- Ti4W5 (I4/mmm), +3.6% uniaxial strain along [100], other dimensions held: HSE06 hybrid DFT calculated bandgap energy 0.00 eV